DFT-r2SCAN gives Zn$_{3}$Ag$_{3}$Si$_{2}$ (Pmm2, #25) a mass per unit volume of 7.565 g/cm³, a mean nearest-neighbour distance of 2.717 angstrom, a lattice constant a of 4.515 angstrom, a lattice parameter b of 5.719 angstrom, a lattice constant c of 4.896 angstrom and an average nearest-neighbor distance at the 12-coordinate Si site of 2.814 angstrom. DFT-PBEsol predicts that Co$_{5}$CuTe$_{8}$ (F$\bar{4}$3m, #216) has a mass per unit volume of 8.007 g/cm³, a mean nearest-neighbour distance of 2.457 angstrom, a lattice constant a of 10.46 angstrom and an average nearest-neighbor distance at the 4-coordinate Te site of 2.498 angstrom.